Simulation summary

TaVN2 (space group Imm2) was studied in GGA-PBE (remark: doubtful), where its near-Fermi-level density of states (DOS, window half-width ≈ 0.2 eV) equals 0.092 states/eV per atom.